Simulation summary

Compound & Space group & Method & Result \\
\hline
La$_2$Co$_2$Zn$_{15}$ intermetallic & R$\bar{3}$m, No. 166 & r2SCAN meta-GGA & electrons per atom (filled shells, Zn 3d) 10; band centre from the Fermi level (filled shells, Zn 3d) -7.55 eV \\
cubic Pm$_2$O$_3$ & - & r2SCAN meta-GGA & electrons per atom (filled shells, Pm 5d) 1.2; band centre from the valence band top (filled shells, Pm 5d) -1.74 eV; electrons per atom (filled shells, O 2p) 4.9; band centre from the valence band top (filled shells, O 2p) -1.18 eV \\
IrSbAs & P2$_1$/c, No. 14 & r2SCAN meta-GGA & electrons per atom (filled shells, Ir 5d) 8.0; band centre from the valence band top (filled shells, Ir 5d) -3.28 eV; electrons per atom (filled shells, Sb 5s) 1.6; band centre from the valence band top (filled shells, Sb 5s) -9.80 eV; electrons per atom (filled shells, Sb 5p) 3.1; band centre from the valence band top (filled shells, Sb 5p) -3.87 eV \\
yttrium iridium oxide (Y$_6$Ir$_2$O) & P2$_1$/c, No. 14 & r2SCAN meta-GGA & electrons per atom (filled shells, Y 4d) 1.9; band centre from the Fermi level (filled shells, Y 4d) -2.03 eV; electrons per atom (filled shells, Ir 5d) 8.1; band centre from the Fermi level (filled shells, Ir 5d) -2.81 eV; electrons per atom (filled shells, O 2p) 4.9; band centre from the Fermi level (filled shells, O 2p) -5.80 eV \\
Sc6MoO12 & R-3 & r2SCAN meta-GGA & electrons per atom (filled shells, Sc 3d) 1.2; band centre from the valence band top (filled shells, Sc 3d) -2.38 eV; electrons per atom (filled shells, Mo 4d) 3.3; band centre from the valence band top (filled shells, Mo 4d) -4.34 eV; electrons per atom (filled shells, O 2p) 4.9; band centre from the valence band top (filled shells, O 2p) -1.96 eV \\
TaNb$_2$MoCo$_2$ intermetallic & Fmm2, No. 42 & r2SCAN meta-GGA & electrons per atom (filled shells, Ta 5d) 3.9; band centre from the Fermi level (filled shells, Ta 5d) -2.35 eV; electrons per atom (filled shells, Nb 4d) 4.3; band centre from the Fermi level (filled shells, Nb 4d) -2.34 eV; electrons per atom (filled shells, Mo 4d) 5.3; band centre from the Fermi level (filled shells, Mo 4d) -2.31 eV \\
calcium yttrium selenide (Ca$_2$Y$_3$Se$_6$) & C2/m, No. 12 & r2SCAN+rVV10 & electrons per atom (filled shells, Y 4d) 1.9; electrons per atom (filled shells, Se 4p) 4.9; band centre from the Fermi level (filled shells, Se 4p) -4.25 eV \\
Ba2(C2O4)2·7H2O & C2/c & r2SCAN+rVV10 & electrons per atom (filled shells, O 2p) 4.9; band centre from the valence band top (filled shells, O 2p) -3.29 eV \\
copper nickel telluride (Cu$_3$Ni$_3$Te$_8$) & R$\bar{3}$m, No. 166 & r2SCAN meta-GGA & electrons per atom (filled shells, Te 5p) 4.4; band centre from the Fermi level (filled shells, Te 5p) -3.50 eV \\
La3Cu4Ga2 & C2/m & r2SCAN meta-GGA & electrons per atom (filled shells, Ga 4s) 1.2; band centre from the Fermi level (filled shells, Ga 4s) -6.60 eV; electrons per atom (filled shells, Ga 4p) 2.6; band centre from the Fermi level (filled shells, Ga 4p) -2.32 eV \\
K2Hg2(SO3)Cl4 & P21/m & r2SCAN meta-GGA & electrons per atom (filled shells, K 3p) 6.0; band centre from the valence band top (filled shells, K 3p) -11.88 eV; electrons per atom (filled shells, Hg 5d) 9.9; band centre from the valence band top (filled shells, Hg 5d) -5.75 eV; electrons per atom (filled shells, O 2p) 4.9; band centre from the valence band top (filled shells, O 2p) -3.18 eV \\
YbSe$_4$Br$_6$ & P$\bar{1}$, No. 2 & r2SCAN+rVV10 & electrons per atom (filled shells, Yb 5d) 1.8; electrons per atom (filled shells, Yb 4f) 13.4; band centre from the Fermi level (filled shells, Yb 4f) -1.38 eV; electrons per atom (filled shells, Se 4p) 3.7; electrons per atom (filled shells, Br 4p) 5.3; band centre from the Fermi level (filled shells, Br 4p) -2.26 eV \\
plutonium zirconium oxide (Pu$_4$ZrO$_{10}$) & R$\bar{3}$m, No. 166 & r2SCAN+U & electrons per atom (filled shells, O 2p) 4.7; band centre from the valence band top (filled shells, O 2p) -3.19 eV \\
Ti$_4$CBi$_2$ & I4/mmm, No. 139 & r2SCAN meta-GGA & electrons per atom (filled shells, Bi 6p) 3.8; band centre from the Fermi level (filled shells, Bi 6p) -3.47 eV \\
lanthanum molybdenum nitride (La$_2$MoN$_3$) & Immm, No. 71 & r2SCAN meta-GGA & electrons per atom (filled shells, La 5d) 1.5; band centre from the Fermi level (filled shells, La 5d) -3.13 eV; electrons per atom (filled shells, La 4f) 0.2; band centre from the Fermi level (filled shells, La 4f) -2.47 eV; electrons per atom (filled shells, Mo 4d) 4.2; band centre from the Fermi level (filled shells, Mo 4d) -3.37 eV \\
Y$_2$AgIn$_2$ intermetallic & Amm2, No. 38 & r2SCAN meta-GGA & electrons per atom (filled shells, In 5p) 2.4; band centre from the Fermi level (filled shells, In 5p) -2.21 eV \\
Fe2Sb3As & Pm & r2SCAN meta-GGA & electrons per atom (filled shells, Fe 3d) 6.9; band centre from the Fermi level (filled shells, Fe 3d) -2.12 eV; electrons per atom (filled shells, Sb 5s) 1.7; band centre from the Fermi level (filled shells, Sb 5s) -9.38 eV; electrons per atom (filled shells, Sb 5p) 3.3; band centre from the Fermi level (filled shells, Sb 5p) -3.24 eV \\
FrY(SeO$_4$)$_2$ & P$\bar{3}$, No. 147 & r2SCAN meta-GGA & electrons per atom (filled shells, Y 4d) 1.1; band centre from the valence band top (filled shells, Y 4d) -3.01 eV; electrons per atom (filled shells, Se 4p) 1.4; band centre from the valence band top (filled shells, Se 4p) -5.01 eV; electrons per atom (filled shells, O 2p) 4.9; band centre from the valence band top (filled shells, O 2p) -1.81 eV \\
Ag$_4$TeSe & C2/c, No. 15 & r2SCAN meta-GGA & electrons per atom (filled shells, Se 4p) 4.9; band centre from the Fermi level (filled shells, Se 4p) -3.39 eV \\
KCo(CO$_3$)(PO$_4$) & P$\bar{1}$, No. 2 & r2SCAN+U & electrons per atom (filled shells, K 3p) 6.0; band centre from the valence band top (filled shells, K 3p) -10.85 eV; electrons per atom (filled shells, Co 3d) 6.9; band centre from the valence band top (filled shells, Co 3d) -3.44 eV; electrons per atom (filled shells, C 2p) 1.4; band centre from the valence band top (filled shells, C 2p) -5.50 eV \\
thallium mercury niobium bromide (TlHgNbBr$_6$) & P$\bar{3}$1c, No. 163 & r2SCAN+rVV10 & electrons per atom (filled shells, Br 4p) 5.3; band centre from the valence band top (filled shells, Br 4p) -3.23 eV \\
NaGaGeTe3 & Cmcm & r2SCAN+rVV10 & electrons per atom (filled shells, Te 5s) 1.8; band centre from the Fermi level (filled shells, Te 5s) -11.20 eV; electrons per atom (filled shells, Te 5p) 4.4; band centre from the Fermi level (filled shells, Te 5p) -2.74 eV \\
CoC2O4·4H2O & P-1 & r2SCAN+U+rVV10 & electrons per atom (filled shells, Co 3d) 7.2; band centre from the valence band top (filled shells, Co 3d) -1.88 eV; electrons per atom (filled shells, H 1s) 0.4; band centre from the valence band top (filled shells, H 1s) -7.45 eV; electrons per atom (filled shells, C 2p) 1.9; band centre from the valence band top (filled shells, C 2p) -6.94 eV \\
SrCeEuNbO$_6$ & P$\bar{1}$, No. 2 & r2SCAN+U & electrons per atom (filled shells, Ce 5d) 1.2; band centre from the valence band top (filled shells, Ce 5d) -5.62 eV; electrons per atom (filled shells, Ce 4f) 1.2; band centre from the valence band top (filled shells, Ce 4f) -0.90 eV; electrons per atom (filled shells, Eu 5d) 0.8; band centre from the valence band top (filled shells, Eu 5d) -5.34 eV \\
TiTaAlC & P-6m2 & r2SCAN meta-GGA & electrons per atom (filled shells, C 2p) 3.3; band centre from the Fermi level (filled shells, C 2p) -4.31 eV \\
platinum zinc arsenide (Pt$_5$ZnAs) & P4/mmm, No. 123 & r2SCAN meta-GGA & electrons per atom (filled shells, Pt 5d) 9.0; band centre from the Fermi level (filled shells, Pt 5d) -3.19 eV; electrons per atom (filled shells, Zn 3d) 10; band centre from the Fermi level (filled shells, Zn 3d) -6.95 eV; electrons per atom (filled shells, As 4s) 1.6; band centre from the Fermi level (filled shells, As 4s) -12.58 eV \\
KVO$_2$(SeO$_4$)·H$_2$O & P2$_1$/c, No. 14 & r2SCAN meta-GGA & electrons per atom (filled shells, Se 4p) 1.4; band centre from the valence band top (filled shells, Se 4p) -5.63 eV; electrons per atom (filled shells, O 2p) 4.8; band centre from the valence band top (filled shells, O 2p) -2.36 eV \\
Y3SbSe2 & Immm & r2SCAN+rVV10 & electrons per atom (filled shells, Y 4d) 2.1; electrons per atom (filled shells, Sb 5s) 1.5; band centre from the Fermi level (filled shells, Sb 5s) -10.26 eV; electrons per atom (filled shells, Sb 5p) 3.9; band centre from the Fermi level (filled shells, Sb 5p) -3.23 eV; electrons per atom (filled shells, Se 4p) 4.6 \\
La$_{12}$Ni$_6$In intermetallic & Im$\bar{3}$, No. 204 & r2SCAN meta-GGA & electrons per atom (filled shells, La 5d) 2.3; band centre from the Fermi level (filled shells, La 5d) -1.60 eV; electrons per atom (filled shells, La 4f) 0.2; band centre from the Fermi level (filled shells, La 4f) -1.45 eV; electrons per atom (filled shells, Ni 3d) 8.8; band centre from the Fermi level (filled shells, Ni 3d) -2.14 eV \\
Ba2FeInO6 & P4/mmm & r2SCAN+U & electrons per atom (filled shells, Ba 5p) 5.9; band centre from the Fermi level (filled shells, Ba 5p) -10.18 eV; electrons per atom (filled shells, Fe 3d) 5.7; band centre from the Fermi level (filled shells, Fe 3d) -5.51 eV; electrons per atom (filled shells, In 5s) 0.5; band centre from the Fermi level (filled shells, In 5s) -5.31 eV \\
lead manganese vanadium oxide (Pb$_3$Mn$_5$V$_2$O$_{16}$) & P$\bar{3}$m1, No. 164 & r2SCAN+U & electrons per atom (filled shells, Pb 6s) 1.9; band centre from the valence band top (filled shells, Pb 6s) -6.59 eV; electrons per atom (filled shells, Pb 6p) 0.8; band centre from the valence band top (filled shells, Pb 6p) -4.42 eV; electrons per atom (filled shells, Mn 3d) 4.9; band centre from the valence band top (filled shells, Mn 3d) -4.09 eV \\
barium palladium phosphide (Ba$_2$PdP$_3$) & P2$_1$/c, No. 14 & r2SCAN+rVV10 & electrons per atom (filled shells, Ba 5p) 6.0; band centre from the Fermi level (filled shells, Ba 5p) -13.52 eV; electrons per atom (filled shells, Pd 4d) 9.4; band centre from the Fermi level (filled shells, Pd 4d) -3.22 eV; electrons per atom (filled shells, P 3p) 4.1; band centre from the Fermi level (filled shells, P 3p) -3.29 eV \\